compound	system	theory	remark	result
interstitial H near the interface of GeO2 on Ge(110)	7.7 Å into the Ge from interface 1, bonded to 2 Ge at charge +1, bonded to 1 Ge at charge -1	TASK	one site in one model; a metastable level in HSE06; its depth differs with its charge; the same calculation in HSE06 missed its lab check	Et − Ev (0/-1), Ge 0.02 eV
Ge_2O≡Ge• dangling bond with added SH, near the HfO2/Ge(001) interface	0.3 Å inside the Ge from interface 2, where its bottom (001) surface meets HfO2	HISS	one site in one model; a lower structure may be missing; the passivant also bonds to other atoms; a nearby site is lower; a lower state of another sort isn't counted; the same calculation in HSE06 missed its lab check	Et − Ev (+2/0), Ge 0.22 eV